Computed values

Within HSE06 trap levels in multiphonon rate equations with Poisson's equation, threefold-coordinated F in 2 nm HfO$_2$ on 1.205 nm SiO$_2$ with a +0.4 V dipole is found to have a log₁₀ of the threshold voltage shift ΔV$_{th}$ in mV of -0.817.